Calculated properties

Within r²SCAN+rVV10, CdSnSbAs (space group R3m) is found to have a band center ε_4p − E_F of occupied As states of -2.50 eV.

Within r²SCAN+rVV10, rhombohedral Ag6ThBr12 (space group R-3, #148) is found to have a band center ε_4p − E_F of occupied Br states of -2.56 eV.

KAmSe4 (space group P4/nbm) was studied in r²SCAN+rVV10, where its band center ε_4p − E_F of occupied Se states equals -2.75 eV.

Within r²SCAN+rVV10, tetragonal CuIn3As2Se2 (space group P-4m2, #115) is found to have a band center ε_4s − E_F of occupied As states of -11.11 eV, an electron occupation of the 4p subshell per arsenic atom of 3.8, a band center ε_4p − E_F of occupied As states of -3.10 eV, an electron occupation of the 4p subshell per selenium atom of 4.6 and a band center ε_4p − E_F of occupied Se states of -3.50 eV.

monoclinic Ba3Sr2LaTe6 (space group C2/m, #12) was studied in r²SCAN+rVV10, where its band center ε_5s − E_F of occupied Te states equals -11.75 eV, its electron occupation of the 5p subshell per tellurium atom equals 5.2 and its band center ε_5p − E_F of occupied Te states equals -3.41 eV.

monoclinic Ag3PbCl8 (space group Cm, #8) was studied in r²SCAN+rVV10, where its band center ε_3p − E_F of occupied Cl states equals -2.59 eV.

rhombohedral BaIn2As2 (space group R-3m, #166) was studied in r²SCAN+rVV10, where its band center ε_4s − E_F of occupied As states equals -11.00 eV, its electron occupation of the 4p subshell per arsenic atom equals 4.1 and its band center ε_4p − E_F of occupied As states equals -2.91 eV.

orthorhombic AgSnTeSe4 (space group Imma, #74) was studied in r²SCAN+rVV10, where its band center ε_5s − E_F of occupied Te states equals -12.00 eV, its electron occupation of the 5p subshell per tellurium atom equals 3.3, its electron occupation of the 4p subshell per selenium atom equals 4.5 and its band center ε_4p − E_F of occupied Se states equals -3.42 eV.

Y5SnBi4 (space group I4/m) was studied in r²SCAN+rVV10, where its band center ε_6s − E_F of occupied Bi states equals -10.44 eV, its electron occupation of the 6p subshell per bismuth atom equals 3.8 and its band center ε_6p − E_F of occupied Bi states equals -1.90 eV.

rhombohedral Cd3InCr8S16 (space group R3m, #160) was studied in r2SCAN, where its band center ε_3d − E_F of occupied Cr states equals -3.52 eV, its electron occupation of the 3p subshell per sulfur atom equals 4.8 and its band center ε_3p − E_F of occupied S states equals -4.44 eV.

Within r²SCAN+rVV10, monoclinic SiTeSe (space group C2/m, #12) is found to have a band center ε_4p − E_F of occupied Se states of -3.39 eV.

Within r²SCAN+rVV10, orthorhombic RbPtUTe3 (space group Cmcm, #63) is found to have a band center ε_5f − E_F of occupied U states of -0.65 eV, an electron occupation of the 5s subshell per tellurium atom of 1.7, a band center ε_5s − E_F of occupied Te states of -11.12 eV, an electron occupation of the 5p subshell per tellurium atom of 4.3 and a band center ε_5p − E_F of occupied Te states of -2.71 eV.

La4GePSe2 (space group P2/m) was studied in r²SCAN+rVV10, where its band center ε_4p − E_F of occupied Ge states equals -1.28 eV, its electron occupation of the 3p subshell per phosphorus atom equals 3.8, its band center ε_3p − E_F of occupied P states equals -2.47 eV, its electron occupation of the 4p subshell per selenium atom equals 4.5 and its band center ε_4p − E_F of occupied Se states equals -3.98 eV.

Within r2SCAN, monoclinic RbNiUS4 (space group P21/m, #11) is found to have a band center ε_5f − E_F of occupied U states of -0.94 eV, an electron occupation of the 3p subshell per sulfur atom of 4.5 and a band center ε_3p − E_F of occupied S states of -3.00 eV.

Within r2SCAN, orthorhombic Rh4InAs3 (space group Imm2, #44) is found to have a band center ε_4s − E_F of occupied As states of -12.13 eV, an electron occupation of the 4p subshell per arsenic atom of 3.3 and a band center ε_4p − E_F of occupied As states of -4.67 eV.

Within r2SCAN, tetragonal ordered YAs0.5P0.5 (space group P4/mmm, #123) is found to have a band center ε_3p − E_F of occupied P states of -2.20 eV.

monoclinic La6Ge2PS3 (space group C2/m, #12) was studied in r²SCAN+rVV10, where its band center ε_4p − E_F of occupied Ge states equals -1.12 eV, its electron occupation of the 3p subshell per phosphorus atom equals 3.8, its band center ε_3p − E_F of occupied P states equals -2.37 eV, its electron occupation of the 3p subshell per sulfur atom equals 4.6 and its band center ε_3p − E_F of occupied S states equals -4.08 eV.

monoclinic Y6Bi3As2Te (space group C2/m, #12) was studied in r²SCAN+rVV10, where its band center ε_5p − E_F of occupied Te states equals -4.32 eV.

rhombohedral La8Sb3AsTe4 (space group R-3m, #166) was studied in r²SCAN+rVV10, where its band center ε_5s − E_F of occupied Te states equals -12.03 eV, its electron occupation of the 5p subshell per tellurium atom equals 4.4 and its band center ε_5p − E_F of occupied Te states equals -3.78 eV.

monoclinic La6P3TeS2 (space group C2/m, #12) was studied in r²SCAN+rVV10, where its band center ε_5s − E_F of occupied Te states equals -11.97 eV, its electron occupation of the 5p subshell per tellurium atom equals 4.3, its band center ε_5p − E_F of occupied Te states equals -3.72 eV, its electron occupation of the 3p subshell per sulfur atom equals 4.6 and its band center ε_3p − E_F of occupied S states equals -4.26 eV.

monoclinic Sc6As5Te (space group C2/m, #12) was studied in r2SCAN, where its band center ε_5s − E_F of occupied Te states equals -12.45 eV, its electron occupation of the 5p subshell per tellurium atom equals 4.6 and its band center ε_5p − E_F of occupied Te states equals -4.06 eV.

Within r²SCAN+rVV10, monoclinic ordered La2PTe0.5S0.5 (space group P2/m, #10) is found to have a band center ε_5s − E_F of occupied Te states of -11.96 eV, an electron occupation of the 5p subshell per tellurium atom of 4.3, a band center ε_5p − E_F of occupied Te states of -3.70 eV, an electron occupation of the 3p subshell per sulfur atom of 4.7 and a band center ε_3p − E_F of occupied S states of -4.10 eV.

Rb6LuS4 (space group P63mc) was studied in r²SCAN+rVV10, where its band center ε_3p − E_F of occupied S states equals -4.02 eV.

monoclinic La6GeSe3S2 (space group C2/m, #12) was studied in r²SCAN+rVV10, where its band center ε_4p − E_F of occupied Ge states equals -1.50 eV, its electron occupation of the 4p subshell per selenium atom equals 4.5, its band center ε_4p − E_F of occupied Se states equals -4.19 eV, its electron occupation of the 3p subshell per sulfur atom equals 4.5 and its band center ε_3p − E_F of occupied S states equals -4.63 eV.